First-principles data

Crystal	Symmetry	Theory	Result
VSTe	P2/m	r2SCAN+rVV10	density 5.374 g/cm^3; average nearest-neighbor distance ⟨dNN⟩ 2.474 Å; cell parameter a 5.992 Å; cell length b 3.350 Å; c-axis lattice parameter 6.524 Å; angle between the a and c axes of the conventional cell 96.46 degrees
Mg4GeTeSe4	I4/m, No. 87	DFT-r2SCAN	density 4.633 g/cm^3; average nearest-neighbor distance ⟨dNN⟩ 2.700 Å; cell parameter a 8.831 Å; c-axis lattice parameter 5.638 Å; mean bond length between the Mg site and its 6 nearest neighbours 2.795 Å